1. In2Tl (P6/mmm): GGA-PBE volume 29.3 Å³/atom